PBEsol on HSE06 geometries predicts that C on O's site next to Ti on Hf's site in HfZrO4 [Pc] (polar orthorhombic phase, Hf and Zr in alternate (001) planes, charge -1, spin 1/2, on the O site with 2 Hf and 1 Zr at a mean 2.11 Å, about C1 symmetry, nucleus: Ti with 1 C at 1.90 Å and 6 O at 2.06 to 2.42 Å, part of the defect, 1.9 Å from the atom with the most spin) (remark: this charge is never the stable one) has an integrated spin magnetization in the atom's Voronoi volume of 0.116 electrons. r2SCAN predicts that hexagonal TaSi2 [#180] (C40 structure, in shear on (0001) along [-12-10], other stresses relaxed) has a length of the most stretched Si–Si bond at 0% shear strain of 2.547 Å, a length of the most stretched Si–Si bond at 1.4% shear strain of 2.557 Å, a length of the most stretched Si–Si bond at 3.5% shear strain of 2.573 Å, a length of the most stretched Si–Si bond at 7% shear strain of 2.605 Å, a length of the most stretched Si–Si bond at 10.5% shear strain of 2.644 Å and a length of the most stretched Si–Si bond at 14% shear strain of 2.690 Å. HSE06-D3(BJ)//r2SCAN+rVV10 gives the ligand transfer F* + AlCl2(CH3) → Cl* + AlFCl(CH3), which hands Cl to a top Ga atom (originally bonded to 3 F and 2 O) on fluorinated β-Ga2O3(010) with 11.6×10¹⁴ F/cm² (1.37 nm² cell) (remark: r2SCAN+rVV10 missed its lab check on barriers; a higher saddle may lie on the way; a lower path may exist; a more strongly bound state lies off this path; the surface is metastable, as it has a lower form) an overall activation barrier including product desorption (maximum energy increase from any state to a subsequent one) of 1.85 eV. PBEsol gives t-HfO2:Mg (P42/nmc) with 6.25% Mg on the cation sublattice and 3.12% charge-compensating V_O on the O sublattice (clamped to the polar phase's (111) plane at 0% biaxial strain, in its own lowest orientation, one quasi-random Hf30Mg2O62 cell) (remark: the same calculation in r2SCAN+rVV10 missed its lab check; the tetragonal cell is distorted, and is tetragonal only on average) a relative energy with respect to the ferroelectric Pca2_1 film of 15.3 meV per formula unit.